HSEsol predicts that the (100) calcium fluorotitanate surface (C2/m, monoclinic) (12.3 Å thick layer) has a computed minimum vertical band gap of 6.778 eV.